Computed values

| Crystal | Space group | System | Functional | Remark | Result |
|---|---|---|---|---|---|
| Ge2 Pd1 Pt3 Si2 | Pm | at the lattice parameters of PdNi₃Ge₂Si₂ | PBEsol | - | mean density of states in a window of roughly ±0.2 eV centred on EF 0.222 states/eV per atom |
| Co1 Fe2 Ni1 | P2/m | +2% uniaxial strain parallel to [010] | r²SCAN | - | mean density of states in a window of roughly ±0.2 eV centred on EF 0.671 states/eV per atom; mean carrier speed at the Fermi energy 3.806 10⁵ m/s; spin polarization ratio near the Fermi energy -62.17 %; largest local spin magnetic moment μ_spin 2.800 μ_B |
| CsCl-type nickel monoaluminide | - | - | PBE+D2 | - | mean density of states in a window of roughly ±0.2 eV centred on EF 0.411 states/eV per atom; mean carrier speed at the Fermi energy 7.397 10⁵ m/s |
| VNbO4 | Cmmm | +3.6% biaxial strain in the (001) plane | r²SCAN | - | mean density of states in a window of roughly ±0.2 eV centred on EF 0.375 states/eV per atom; spin polarization ratio near the Fermi energy 73.78 %; largest local spin magnetic moment μ_spin 1.549 μ_B |
| lutetium monosulfide (LuS) | Fm-3m | at the lattice parameters of YS | PBE | - | mean density of states in a window of roughly ±0.2 eV centred on EF 0.474 states/eV per atom; mean carrier speed at the Fermi energy 8.300 10⁵ m/s; G_Hill 27.96 GPa; Hill-averaged Young's modulus 74.24 GPa; C11 177.7 GPa; C12 18.89 GPa |
| As4 C1 Mo1 V4 | P3m1 | - | revPBE | - | mean density of states in a window of roughly ±0.2 eV centred on EF 0.481 states/eV per atom |
| Be1 Co2 Ti1 | Fm-3m | biaxially strained by +1.5% in the (110) plane | PBEsol | doubtful | mean density of states in a window of roughly ±0.2 eV centred on EF 0.181 states/eV per atom |
| copper(I) selenide (Cu₂Se) | Cmcm | at the lattice parameters of Cu₂S | r²SCAN | - | mean density of states in a window of roughly ±0.2 eV centred on EF 0.055 states/eV per atom |
| Hf1 Mo2 N4 W1 | P2/m | P = 6 GPa | SCAN | - | mean density of states in a window of roughly ±0.2 eV centred on EF 0.424 states/eV per atom |
| ordered Zr₀.₅Ti₀.₅NiSi₂ | Pm | +4.5% biaxial strain parallel to (010), zero out-of-plane strain | PBEsol | - | mean density of states in a window of roughly ±0.2 eV centred on EF 0.357 states/eV per atom |
| In3 Lu1 | Pm-3m | - | LDA | - | mean density of states in a window of roughly ±0.2 eV centred on EF 0.429 states/eV per atom |
| Co3Au3Sn2 | P-6m2 | +3% biaxial strain in the (0001) plane, other dimensions held | PBEsol | - | mean density of states in a window of roughly ±0.2 eV centred on EF 1.257 states/eV per atom; spin polarization ratio near the Fermi energy -63.75 %; largest local spin magnetic moment μ_spin 1.290 μ_B; half-trace of the in-plane stress tensor (compression negative) 6.620 GPa |
| Nb1 O4 Ru1 | Cmmm | - | PBE | - | mean density of states in a window of roughly ±0.2 eV centred on EF 0.659 states/eV per atom |
| hexagonal WC | P-6m2 | +2.4% shear strain between [1-100] and [11-20] | PBEsol | - | mean density of states in a window of roughly ±0.2 eV centred on EF 0.145 states/eV per atom; total energy per atom referenced to zero strain 4.218 meV per atom; shearing stress 5.645 GPa |
| Ti2RuCu | P4/mmm | - | PBEsol | - | mean density of states in a window of roughly ±0.2 eV centred on EF 0.962 states/eV per atom; mean carrier speed at the Fermi energy 2.637 10⁵ m/s |
| AgCuAl | I4mm | - | MS2 | - | mean density of states in a window of roughly ±0.2 eV centred on EF 0.220 states/eV per atom; mean carrier speed at the Fermi energy 11.13 10⁵ m/s |
| ordered KCuCl₁.₅Br₁.₅ | Cm | - | PBEsol | - | mean density of states in a window of roughly ±0.2 eV centred on EF 0.574 states/eV per atom |
| tin monophosphide (SnP) | I4mm | - | BLYP | - | mean density of states in a window of roughly ±0.2 eV centred on EF 0.263 states/eV per atom; mean carrier speed at the Fermi energy 12.88 10⁵ m/s |
| Bi1 Ga1 Pt6 | P4/mmm | - | PW91 | - | mean density of states in a window of roughly ±0.2 eV centred on EF 0.492 states/eV per atom |
| HfWCo | Fmmm | - | PBE | - | mean density of states in a window of roughly ±0.2 eV centred on EF 0.806 states/eV per atom |
| silicon carbide (SiC) | P-6m2 | - | PBE | - | mean density of states in a window of roughly ±0.2 eV centred on EF 0.285 states/eV per atom; mean carrier speed at the Fermi energy 10.78 10⁵ m/s; energy relative to zinc blende 1304 meV per atom |
| Ag2 Au1 In2 | Aea2 | - | r²SCAN | - | mean density of states in a window of roughly ±0.2 eV centred on EF 0.401 states/eV per atom |
| Sn2GeSi | Pmm2 | - | rSCAN | - | mean density of states in a window of roughly ±0.2 eV centred on EF 0.036 states/eV per atom |
| BaFe2SnO6 | P4/mmm | at 1.5 GPa | PBEsol | - | mean density of states in a window of roughly ±0.2 eV centred on EF 0.362 states/eV per atom; spin polarization ratio near the Fermi energy 10.18 %; largest local spin magnetic moment μ_spin 2.587 μ_B |